V_O with added F near the a-HfO<sub>2</sub>/a-Al<sub>2</sub>O<sub>3</sub> interface (z = 0.9 Å into amorphous Al<sub>2</sub>O<sub>3</sub>, with z = 0 at interface 1) was studied in r²SCAN (remark: one site in one model; shallow levels aren't counted), where its q for E<sub>VBM</sub> ≤ E<sub>F</sub> ≤ E<sub>CBM</sub> in a-HfO<sub>2</sub> equals 1 e.